Computed values

With HSE06, we obtain for the Mg_B–Si_B pair in BN (space group F-43m) (charge +1, spin 1/2, about Cs symmetry, nucleus: B with 4 N at 1.54 to 1.56 Å, 1.54 Å from the atom with the most spin) (remark: in a test radical the isotropic part was over 25% off the all-electron value) a smallest-magnitude ¹¹B A-tensor principal component of -15.6 MHz, a ¹¹B principal hyperfine component A2 (intermediate in magnitude) of -19.0 MHz, a largest-magnitude principal value of A(¹¹B) of -22.1 MHz and a core polarisation term of the ¹¹B isotropic HFCC of 1.08 MHz.